V3Al [P4/mmm]
functional: MS-B86bl
density of states within about 0.4 eV of the Fermi level: 0.849 states/eV per atom

Ti3GeN [Cmcm], neutral C interstitial, 30-atom cell
functional: PBEsol
density of states within about 0.4 eV of the Fermi level: 0.534 states/eV per atom

Mo2Co3Rh3 [Pm, No. 6]
functional: HSE06
density of states within about 0.4 eV of the Fermi level: 0.419 states/eV per atom
spin polarisation near the Fermi level: 9.95 %
largest spin moment on one atom: 1.907 μB

PdAu3Al [C2/m, No. 12], neutral interstitial nitrogen, supercell size: 30 atoms
functional: r2SCAN
density of states within about 0.4 eV of the Fermi level: 0.277 states/eV per atom

Nb3Ru5B2 [P4/mbm, No. 127], chlorine replacing boron, 1 out of 8
functional: r2SCAN
density of states within about 0.4 eV of the Fermi level: 0.382 states/eV per atom

Nb14MoRh [P4/mmm, No. 123]
functional: PBEsol
density of states within about 0.4 eV of the Fermi level: 1.020 states/eV per atom

Ca2Zn4Ga3Si [P-4m2, No. 115], aluminum replacing zinc (site 3 of 3), 1 out of 12
functional: HISS
density of states within about 0.4 eV of the Fermi level: 0.243 states/eV per atom

rhombohedral MoB2, scandium replacing molybdenum, 1 out of 8
functional: HSE06
density of states within about 0.4 eV of the Fermi level: 0.199 states/eV per atom

Ag7PdAl [Imm2, No. 44]
functional: LAK
density of states within about 0.4 eV of the Fermi level: 0.266 states/eV per atom

1T-NbS2
functional: rVV10
density of states within about 0.4 eV of the Fermi level: 0.556 states/eV per atom

ZrWMo2S8 [P-6m2, No. 187], neutral missing sulfur atom (site 4 of 4), supercell size: 36 atoms
functional: HSE06
density of states within about 0.4 eV of the Fermi level: 0.140 states/eV per atom

AuAl7 [Fm-3m, No. 225], neutral interstitial carbon, supercell size: 64 atoms
functional: HSE06
density of states within about 0.4 eV of the Fermi level: 0.302 states/eV per atom

SrMg4Ge3 [P4/mmm, No. 123]
functional: OFR2
density of states within about 0.4 eV of the Fermi level: 0.161 states/eV per atom

HfZr3CN3 [Pm-3m, No. 221]
functional: r2SCAN
density of states within about 0.4 eV of the Fermi level: 0.296 states/eV per atom

HfTi2NbN4 [P4mm, No. 99]
functional: HSE06
density of states within about 0.4 eV of the Fermi level: 0.320 states/eV per atom

Y4Rh3Pt [P4/mmm, No. 123], neutral missing rhodium atom (site 3 of 3), supercell size: 32 atoms
functional: r2SCAN
density of states within about 0.4 eV of the Fermi level: 0.475 states/eV per atom